Formula & Symmetry & Theory & Result \\
\hline
PbSeO$_3$ & R3m, #160 & at 0 K, r²SCAN+rVV10 & maximum clamped Pockels coefficient r^S 7.44 pm/V; largest product of refractive index cubed and clamped Pockels coefficient 66.9 pm/V; clamped (n³r/ε)_max with ε along the field 5.71 pm/V \\
Li2Th(CN2)3 & R-3c & DFT-r2SCAN & net magnetization 0.0 μB per atom \\
MoO$_3$·H$_2$O & Cmc2$_1$, #36 & PET-MAD, harmonic (on a structure that the potential relaxed and DFT didn't) & wavenumber of the lowest-lying q = 0 optical phonon computed with an ML potential (negative for an unstable mode) -205 cm-1; ω$_{max}$(Γ) (MLIP, no LO-TO splitting) 3642 cm-1; lowest vibrational wavenumber among modes that double the unit cell (machine-learned force field, negative when imaginary) -217 cm-1; frequency of the most unstable phonon mode with a machine-learned interatomic potential (negative, or 0 if all modes are stable) -217 cm-1; maximum phonon frequency (machine-learning potential) 3652 cm-1 \\
SrThN$_2$ & R$\bar{3}$m, #166 & r²SCAN+rVV10 & calculated lowest direct bandgap 1.15 eV \\